Relaxed structures from a DFT study of P at the Σ11 (113)[1-10] symmetric tilt grain boundary in fcc Ag

They can include metastable forms and reference structures, such as a clean host or a free molecule. Learned potentials proposed many of the starting structures, and made any amorphous part.

A slab (Ag110P), relaxed in r2SCAN with the first 15 atoms held:
111
Lattice="7.2568 4.8136 0 -7.2568 4.8136 0 0 0 38.93" pbc="T T F"
Ag -5.083 5.06 18.712
Ag -2.18 5.059 18.712
Ag 0.723 5.059 18.712
Ag 3.626 5.059 18.712
Ag 6.528 5.059 18.712
Ag -2.18 2.446 20.096
Ag 0.723 2.446 20.096
Ag 3.626 2.447 20.096
Ag -0.729 7.26 20.096
Ag 2.174 7.26 20.096
Ag -5.083 5.065 21.46
Ag -2.18 5.065 21.46
Ag 0.723 5.065 21.46
Ag 3.626 5.065 21.46
Ag 6.528 5.065 21.46
P -5.083 5.218 5.811
Ag -2.172 2.379 6.528
Ag 0.705 2.383 6.458
Ag -3.615 7.196 6.459
Ag -0.738 7.193 6.528
Ag 2.174 7.386 6.469
Ag 2.174 4.687 7.504
Ag -0.658 4.576 7.606
Ag 5.005 4.576 7.606
Ag -6.655 4.613 7.679
Ag -3.511 4.613 7.678
Ag -0.75 1.991 8.914
Ag 2.174 2.004 8.908
Ag -2.159 6.805 8.914
Ag 0.735 6.77 8.899
Ag 3.612 6.771 8.899
Ag -5.083 4.176 10.121
Ag -2.172 4.185 10.137
Ag 0.734 4.172 10.121
Ag 3.613 4.172 10.121
Ag -0.737 8.998 10.137
Ag -2.19 1.554 11.366
Ag 0.72 1.555 11.352
Ag -3.629 6.369 11.352
Ag -0.72 6.367 11.366
Ag 2.174 6.372 11.361
Ag -3.632 3.746 12.603
Ag -0.726 3.739 12.601
Ag 2.174 3.748 12.603
Ag 5.073 3.739 12.601
Ag 0.723 8.56 12.603
Ag -0.729 1.117 13.822
Ag -5.083 5.939 13.813
Ag -2.18 5.93 13.822
Ag 0.724 5.931 13.827
Ag 3.624 5.931 13.827
Ag -2.179 3.298 15.078
Ag 0.723 3.298 15.079
Ag 3.625 3.298 15.079
Ag -0.729 8.112 15.078
Ag 2.174 8.112 15.08
Ag 0.727 0.678 16.273
Ag -3.635 5.492 16.273
Ag -0.73 5.491 16.273
Ag 2.174 5.494 16.277
Ag 5.079 5.491 16.273
Ag -3.63 2.859 17.571
Ag -0.727 2.857 17.57
Ag 2.174 2.859 17.572
Ag -2.181 7.671 17.57
Ag 0.721 7.672 17.571
Ag -3.631 2.868 22.61
Ag -0.728 2.868 22.61
Ag 2.174 2.869 22.609
Ag -2.18 7.681 22.611
Ag 0.723 7.681 22.61
Ag 0.723 0.685 23.897
Ag -3.631 5.499 23.897
Ag -0.728 5.499 23.896
Ag 2.174 5.5 23.897
Ag 5.076 5.499 23.896
Ag -2.18 3.308 25.102
Ag 0.723 3.308 25.102
Ag 3.624 3.308 25.102
Ag -0.729 8.121 25.102
Ag 2.174 8.12 25.103
Ag -0.729 1.128 26.351
Ag -5.083 5.941 26.352
Ag -2.18 5.941 26.35
Ag 0.722 5.941 26.352
Ag 3.625 5.941 26.352
Ag -3.631 3.75 27.573
Ag -0.729 3.75 27.573
Ag 2.174 3.75 27.574
Ag 5.076 3.75 27.573
Ag 0.722 8.563 27.573
Ag -2.18 1.555 28.816
Ag 0.722 1.556 28.816
Ag -3.631 6.369 28.815
Ag -0.729 6.369 28.816
Ag 2.174 6.369 28.816
Ag -5.083 4.158 30.026
Ag -2.18 4.157 30.026
Ag 0.722 4.158 30.026
Ag 3.625 4.158 30.026
Ag -0.73 8.971 30.026
Ag -0.729 2.001 31.329
Ag 2.173 2 31.327
Ag -2.181 6.814 31.329
Ag 0.722 6.814 31.328
Ag 3.625 6.814 31.328
Ag -6.536 4.62 32.399
Ag -3.631 4.62 32.399
Ag -0.73 4.62 32.401
Ag 2.173 4.619 32.4
Ag 5.076 4.62 32.401

A slab (Ag109P), relaxed in r2SCAN with the first 15 atoms held:
110
Lattice="7.2568 4.8136 0 -7.2568 4.8136 0 0 0 38.93" pbc="T T F"
Ag -5.083 5.06 18.712
Ag -2.18 5.059 18.712
Ag 0.723 5.059 18.712
Ag 3.626 5.059 18.712
Ag 6.528 5.059 18.712
Ag -2.18 2.446 20.096
Ag 0.723 2.446 20.096
Ag 3.626 2.447 20.096
Ag -0.729 7.26 20.096
Ag 2.174 7.26 20.096
Ag -5.083 5.065 21.46
Ag -2.18 5.065 21.46
Ag 0.723 5.065 21.46
Ag 3.626 5.065 21.46
Ag 6.528 5.065 21.46
Ag -2.18 2.423 6.536
Ag 0.724 2.423 6.534
Ag 3.625 2.422 6.535
Ag -0.728 7.236 6.535
Ag 2.173 7.236 6.534
Ag -6.534 4.616 7.612
Ag -3.632 4.616 7.613
Ag -0.728 4.616 7.612
Ag 2.174 4.616 7.612
Ag 5.077 4.615 7.614
Ag -0.728 1.962 8.908
Ag 2.174 1.962 8.908
Ag -2.18 6.775 8.908
Ag 0.723 6.775 8.908
Ag 3.625 6.775 8.908
Ag -5.083 4.172 10.128
Ag -2.18 4.171 10.128
Ag 0.723 4.172 10.128
Ag 3.625 4.172 10.129
Ag -0.728 8.986 10.129
Ag -2.18 1.555 11.359
Ag 0.723 1.556 11.358
Ag -3.631 6.369 11.358
Ag -0.729 6.369 11.358
Ag 2.174 6.37 11.358
Ag -3.632 3.744 12.602
Ag -0.728 3.744 12.602
Ag 2.175 3.744 12.604
Ag 5.077 3.744 12.602
Ag 0.722 8.558 12.604
Ag -0.728 1.118 13.819
Ag -5.083 5.932 13.818
Ag -2.18 5.932 13.819
Ag 0.723 5.932 13.818
Ag 3.625 5.932 13.819
Ag -2.18 3.298 15.079
Ag 0.723 3.297 15.082
Ag 3.626 3.298 15.082
Ag -0.729 8.111 15.082
Ag 2.174 8.111 15.082
Ag 0.724 0.678 16.274
Ag -3.631 5.492 16.275
Ag -0.728 5.492 16.275
Ag 2.173 5.491 16.274
Ag 5.077 5.492 16.275
Ag -3.63 2.858 17.567
Ag -0.73 2.858 17.567
Ag 2.174 2.859 17.568
Ag -2.18 7.672 17.569
Ag 0.723 7.672 17.568
Ag -3.632 2.869 22.615
Ag -0.728 2.869 22.615
Ag 2.171 2.869 22.608
Ag -2.18 7.682 22.613
Ag 0.726 7.682 22.608
Ag 0.722 0.688 23.903
Ag -3.632 5.499 23.899
Ag -0.728 5.499 23.899
Ag 2.175 5.502 23.903
Ag 5.077 5.506 23.902
Ag -2.18 3.315 25.106
Ag 0.723 3.309 25.102
Ag 3.62 3.307 25.085
Ag -0.723 8.12 25.085
Ag 2.175 8.122 25.103
Ag -0.728 1.132 26.359
Ag -5.081 5.94 26.353
Ag -2.18 5.938 26.357
Ag 0.721 5.94 26.353
Ag 3.625 5.945 26.359
Ag 5.077 3.752 27.535
Ag -3.636 3.753 27.586
Ag -0.724 3.753 27.585
Ag 2.178 3.752 27.576
Ag 0.718 8.566 27.576
Ag -2.18 1.597 28.817
Ag 0.727 1.555 28.82
Ag -3.623 6.374 28.833
Ag -0.737 6.374 28.833
Ag 2.17 6.368 28.82
Ag -5.083 4.139 30.046
Ag 0.723 4.139 30.046
Ag 3.632 4.164 29.985
Ag -0.735 8.978 29.985
Ag -2.18 4.215 30.052
Ag 2.127 1.972 31.311
Ag 0.77 6.785 31.311
Ag -0.755 2.003 31.368
Ag 3.653 6.817 31.368
Ag -2.18 6.939 31.473
P 5.076 4.717 32.126
Ag -6.601 4.585 32.397
Ag 2.241 4.585 32.397
Ag -3.655 4.659 32.39
Ag -0.705 4.659 32.39

A slab (Ag110P), relaxed in r2SCAN with the first 15 atoms held:
111
Lattice="7.2568 4.8136 0 -7.2568 4.8136 0 0 0 38.93" pbc="T T F"
Ag -5.083 5.06 18.712
Ag -2.18 5.059 18.712
Ag 0.723 5.059 18.712
Ag 3.626 5.059 18.712
Ag 6.528 5.059 18.712
Ag -2.18 2.446 20.096
Ag 0.723 2.446 20.096
Ag 3.626 2.447 20.096
Ag -0.729 7.26 20.096
Ag 2.174 7.26 20.096
Ag -5.083 5.065 21.46
Ag -2.18 5.065 21.46
Ag 0.723 5.065 21.46
Ag 3.626 5.065 21.46
Ag 6.528 5.065 21.46
P 2.204 4.416 5.519
Ag 3.637 2.537 6.433
Ag 0.722 2.554 6.428
Ag 2.179 6.945 6.408
Ag -2.161 2.433 6.491
Ag -0.74 7.247 6.495
Ag -6.497 4.607 7.514
Ag -3.668 4.603 7.516
Ag -0.768 4.648 7.615
Ag 5.11 4.648 7.608
Ag 2.169 4.595 7.94
Ag 2.175 1.919 8.897
Ag -0.692 1.967 8.852
Ag -2.214 6.78 8.858
Ag 0.698 6.831 8.901
Ag 3.652 6.828 8.9
Ag -5.082 4.169 10.095
Ag -2.178 4.186 10.109
Ag -0.731 9.002 10.104
Ag 0.68 4.16 10.21
Ag 3.668 4.159 10.207
Ag -2.162 1.571 11.347
Ag -0.746 6.385 11.348
Ag 2.175 6.36 11.331
Ag 0.724 1.545 11.358
Ag -3.632 6.358 11.359
Ag -3.639 3.741 12.584
Ag -0.745 3.741 12.629
Ag 2.175 3.734 12.629
Ag 5.093 3.742 12.627
Ag 0.73 8.555 12.582
Ag -0.725 1.116 13.823
Ag -5.083 5.927 13.827
Ag -2.183 5.93 13.824
Ag 0.722 5.934 13.806
Ag 3.626 5.934 13.806
Ag -2.19 3.296 15.082
Ag 0.719 3.298 15.089
Ag 3.629 3.298 15.089
Ag -0.718 8.11 15.081
Ag 2.174 8.109 15.069
Ag 0.722 0.677 16.274
Ag -3.631 5.491 16.274
Ag -0.726 5.494 16.273
Ag 2.175 5.492 16.269
Ag 5.075 5.494 16.273
Ag -3.635 2.858 17.575
Ag -0.731 2.859 17.572
Ag 2.174 2.857 17.57
Ag -2.177 7.673 17.572
Ag 0.726 7.671 17.575
Ag -3.631 2.867 22.611
Ag -0.729 2.868 22.61
Ag 2.174 2.868 22.609
Ag -2.179 7.681 22.61
Ag 0.722 7.681 22.612
Ag 0.724 0.685 23.895
Ag -3.632 5.499 23.895
Ag -0.729 5.499 23.898
Ag 2.174 5.498 23.898
Ag 5.078 5.499 23.898
Ag -2.18 3.308 25.104
Ag 0.722 3.306 25.102
Ag 3.626 3.306 25.102
Ag -0.728 8.122 25.104
Ag 2.174 8.122 25.102
Ag -0.727 1.127 26.353
Ag -5.083 5.94 26.352
Ag -2.181 5.94 26.353
Ag 0.722 5.94 26.352
Ag 3.626 5.94 26.352
Ag -3.632 3.748 27.574
Ag -0.728 3.749 27.574
Ag 2.174 3.749 27.573
Ag 5.076 3.749 27.574
Ag 0.723 8.562 27.574
Ag -2.18 1.554 28.817
Ag 0.723 1.553 28.817
Ag -3.632 6.367 28.817
Ag -0.729 6.368 28.817
Ag 2.174 6.368 28.818
Ag -5.083 4.157 30.029
Ag -2.181 4.157 30.027
Ag 0.722 4.156 30.028
Ag 3.626 4.156 30.028
Ag -0.728 8.97 30.027
Ag -0.729 1.999 31.33
Ag 2.174 1.998 31.331
Ag -2.18 6.813 31.33
Ag 0.722 6.813 31.331
Ag 3.626 6.813 31.331
Ag -6.534 4.618 32.404
Ag -3.631 4.618 32.404
Ag -0.73 4.619 32.402
Ag 2.174 4.619 32.399
Ag 5.078 4.619 32.402
